reaction [CoBr(H₂O)₅]⁺ + Br⁻ ⇌ [CoBr₂(H₂O)₄] + H₂O in aqueous solution by LC-ωPBE-D3(BJ)/SMD//B3LYP-D4 with no outer waters (remark: the same calculation in ωB97M-V/SMD missed its lab check; the method's mean absolute error on like measurements is 10.4 log units) -> log stability constant (log₁₀ K) at 25 °C 5.0
aqueous complex formation ([Co(C₂H₄NO₂)(H₂O)₄]^2+ + C₂H₄NO₂^- = [Co(C₂H₄NO₂)₂(H₂O)₂]^+ + 2 H₂O), ligand, in any protonation state: glycinate by ωB97M-V/C-PCM//B3LYP-D4 with no outer waters (remark: the same calculation in ωB97M-V/SMD missed its lab check) -> log stability constant (log₁₀ K) at 25 °C 31.8
[Ir(H₂O)₆]³⁺(aq) + C₂H₈N₂(aq) ⇌ [Ir(C₂H₈N₂)(H₂O)₄]³⁺(aq) + 2 H₂O, ligand, in any protonation state: ethylenediamine by LC-ωPBE-D3(BJ)/SMD//B3LYP-D4 with no outer waters (remark: the same calculation in ωB97M-V/SMD missed its lab check; the method's mean absolute error on like measurements is 10.4 log units) -> log stability constant (log₁₀ K) at 25 °C 36.9
formation of [In(C₂H₄NO₂)₃] and 2 H₂O from [In(C₂H₄NO₂)₂(H₂O)₂]⁺ and C₂H₄NO₂⁻ in aqueous solution, ligand, in any protonation state: glycinate by r2SCAN-D4/SMD//B3LYP-D4 with no outer waters (remark: the same calculation in ωB97M-V/SMD missed its lab check; the method's mean absolute error on like measurements is 10.1 log units) -> log stability constant (log₁₀ K) at 25 °C 14.7
the aqueous equilibrium [Rh(H2O)6]³⁺ + C2H2N3⁻ ⇌ [Rh(C2H3N3)(OH)(H2O)4]²⁺ + H2O, ligand, in any protonation state: 1,2,4-triazole by DLPNO-CCSD(T)/CBS//B3LYP-D4 plus ωB97M-V/SMD solvation with no outer waters (remark: the same calculation in ωB97M-V/SMD missed its lab check; the method's mean absolute error on like measurements is 9.5 log units) -> log stability constant (log₁₀ K) at 25 °C 30.1
[In(H₂O)₆]^3+ + C₃H₆NO₂^- <=> [In(C₃H₇NO₂)(OH)(H₂O)₄]^2+ + H₂O (aqueous), ligand, in any protonation state: L-alaninate by ωB97M-V/C-PCM//B3LYP-D4 with no outer waters (remark: the same calculation in ωB97M-V/SMD missed its lab check) -> log stability constant (log₁₀ K) at 25 °C 30.7
the aqueous equilibrium [Zn(H2O)6]²⁺ + C6H8N3O2⁻ ⇌ [Zn(C6H8N3O2)(H2O)3]⁺ + 3 H2O, ligand, in any protonation state: L-histidinate by ωB97M-V/SMD//B3LYP-D4 with no outer waters (remark: this method missed its lab check; the method's mean absolute error on like measurements is 9.3 log units) -> log stability constant (log₁₀ K) at 25 °C 18.1, standard-state reaction Gibbs free energy (25 °C) -103.5 kJ mol⁻¹
[Rh(H₂O)₆]³⁺(aq) + C₂H₄NO₂⁻(aq) ⇌ [Rh(C₂H₄NO₂)(H₂O)₄]²⁺(aq) + 2 H₂O, ligand, in any protonation state: glycinate by r2SCAN-D4/SMD//B3LYP-D4 with no outer waters (remark: the same calculation in ωB97M-V/SMD missed its lab check; the method's mean absolute error on like measurements is 10.1 log units) -> log stability constant (log₁₀ K) at 25 °C 32.9
displacement of H₂O from [Bi(NH₃)₂(H₂O)₆]³⁺ by NH₃ to form [Bi(NH₃)₃(H₂O)₅]³⁺ in aqueous solution by ωB97M-V/SMD//B3LYP-D4 with 12 explicit outer waters plus a DLPNO-CCSD(T) correction found without them (remark: the same calculation in ωB97M-V/SMD missed its lab check; the method's mean absolute error on like measurements is 2.3 log units) -> log stability constant (log₁₀ K) at 25 °C 2.3
the aqueous equilibrium [Ir(H2O)6]³⁺ + CH2N5⁻ ⇌ [Ir(CH3N5)(OH)(H2O)4]²⁺ + H2O, ligand, in any protonation state: 5-aminotetrazolate by PBE0-D3(BJ)/SMD//B3LYP-D4 with no outer waters (remark: the same calculation in ωB97M-V/SMD missed its lab check; the method's mean absolute error on like measurements is 10.0 log units) -> log stability constant (log₁₀ K) at 25 °C 24.5
reaction of aqueous Cu(C₅H₇O₂)(H₂O) with C₅H₇O₂⁻ to form Cu(C₅H₇O₂)₂⁻ and H₂O, ligand, in any protonation state: acetylacetonate by ωB97M-V/SMD//B3LYP-D4 with no outer waters (remark: this method missed its lab check; the method's mean absolute error on like measurements is 9.3 log units) -> log stability constant (log₁₀ K) at 25 °C 5.3, standard-state reaction Gibbs free energy (25 °C) -30.2 kJ mol⁻¹
reaction [Co(C₂H₈N₂)₂(H₂O)₂]²⁺ + C₂H₈N₂ ⇌ [Co(C₂H₈N₂)₃]²⁺ + 2 H₂O in aqueous solution, ligand, in any protonation state: ethylenediamine by LC-ωPBE-D3(BJ)/SMD//B3LYP-D4 with no outer waters (remark: the same calculation in ωB97M-V/SMD missed its lab check; the method's mean absolute error on like measurements is 10.4 log units) -> log stability constant (log₁₀ K) at 25 °C 10.6
[In(H₂O)₆]³⁺(aq) + C₆H₁₈N₄(aq) ⇌ [In(C₆H₁₈N₄)(H₂O)₂]³⁺(aq) + 4 H₂O, ligand, in any protonation state: triethylenetetramine by r2SCAN-D4/SMD//B3LYP-D4 with 12 explicit outer waters (remark: the same calculation in ωB97M-V/SMD missed its lab check; the method's mean absolute error on like measurements is 2.9 log units) -> log stability constant (log₁₀ K) at 25 °C 19.2
[Ga(H₂O)₆]³⁺(aq) + C₄H₁₃N₃(aq) ⇌ [Ga(C₄H₁₃N₃)(H₂O)₃]³⁺(aq) + 3 H₂O, ligand, in any protonation state: diethylenetriamine by DLPNO-CCSD(T)/CBS//B3LYP-D4 plus ωB97M-V/SMD solvation with no outer waters (remark: the same calculation in ωB97M-V/SMD missed its lab check; the method's mean absolute error on like measurements is 9.5 log units) -> log stability constant (log₁₀ K) at 25 °C 30.1
[Ce(H₂O)₈]³⁺(aq) + C₆H₁₅NO₃(aq) ⇌ [Ce(C₆H₁₅NO₃)(H₂O)₅]³⁺(aq) + 3 H₂O, ligand, in any protonation state: triethanolamine by LC-ωPBE-D3(BJ)/SMD//B3LYP-D4 with no outer waters (remark: the same calculation in ωB97M-V/SMD missed its lab check; the method's mean absolute error on like measurements is 10.4 log units) -> log stability constant (log₁₀ K) at 25 °C 8.3
[Ce(H₂O)₈]^3+ + H₂PO₂^- <=> [Ce(H₂PO₂)(H₂O)₇]^2+ + H₂O (aqueous), ligand, in any protonation state: hypophosphite by ωB97M-V/SMD//B3LYP-D4 with no outer waters (remark: this method missed its lab check; the method's mean absolute error on like measurements is 9.3 log units) -> log stability constant (log₁₀ K) at 25 °C 7.1, standard-state reaction Gibbs free energy (25 °C) -40.7 kJ mol⁻¹